KCsO (space group P4/nmm); PBEsol (remark: doubtful: the cell is unstable against strain in DFT); elastic constant C<sub>12</sub> 15.15 GPa; elastic constant C<sub>13</sub> 14.76 GPa; elastic constant C<sub>33</sub> 41.28 GPa
Cs<sub>4</sub>RbCuO<sub>2</sub>Te (space group P4/mmm), +2.25% shear strain between [110] and [001]; SevenNet-0 (machine-learned potential); ΔE vs. the undeformed cell 0.168 meV atom⁻¹; τ 0.079 GPa
LiTiPdIn (space group F-43m); PBEsol; compression modulus 118 GPa
CO2 (space group R-3c), at 1 GPa; r2SCAN+D3(BJ) (remark: doubtful); lattice parameter a 9.523 Å; volume change -7.735 %
MgScTiCSn (space group Pmmm), +0.75% uniaxial strain along [010]; MACE-MPA-0 (machine-learned potential); min. optical phonon freq. at Γ (imag. as negative) 100.7 cm⁻¹
Ga<sub>4</sub>S<sub>4</sub>TeSe (space group Imm2); PBEsol (remark: without LO-TO splitting); highest optical phonon frequency at Γ 380 cm⁻¹
LaYPtGe (space group Amm2); HSE06; mean density of states in a window of roughly ±0.2 eV centred on E<sub>F</sub> 0.332 states/eV per atom; Fermi-surface average of v<sub>F</sub> 4.445 10⁵ m/s; Voigt–Reuss–Hill shear modulus 35.32 GPa; Young's modulus (Voigt–Reuss–Hill average) 92.68 GPa; Poisson's ratio (Hill) 0.312; longitudinal sound speed in the polycrystalline material 3.936 km/s
Zr4Se3S (space group I4mm); r2SCAN; formation energy per atom -1.46 eV per atom
ordered MgTe<sub>0.2</sub>Se<sub>0.8</sub> (space group Immm); PBEsol (remark: doubtful); CBM effective mass 0.28 mₑ
SmYO2Br2 (space group Imma); MACE-MPA-0+D3(BJ) (machine-learned potential); volume 20.7 Å³/atom
Er4PSb3 (space group Cmmm); PBEsol; formation energy per atom -1.12 eV per atom
La2PtSi3 (space group C2); HSEsol; mean density of states in a window of roughly ±0.4 eV centred on E<sub>F</sub> 0.356 states/eV per atom
WS<sub>2</sub>O (space group P6/mmm); LDA; volume 22.0 Å³/atom
In<sub>4</sub>TeSe<sub>2</sub>S (space group Cm), -4.5% biaxial strain in the (100) plane; PET-MAD-S 1.6+D3(BJ) (machine-learned potential); volume 28.2 Å³/atom
Hg<sub>2</sub>InAlCl<sub>4</sub> (space group Cm); r2SCAN (remark: without LO-TO splitting); highest optical phonon frequency at Γ 497 cm⁻¹
CaRh<sub>2</sub>GeP (space group I4mm); PET-OMAD-S (machine-learned potential); elastic constant C<sub>44</sub> 60.58 GPa; Poisson's ratio (Hill) 0.273; longitudinal sound speed in the polycrystalline material 5.379 km/s; transverse elastic wave velocity in the polycrystal 3.004 km/s; elastic Debye temperature θ<sub>D</sub> 392.0 K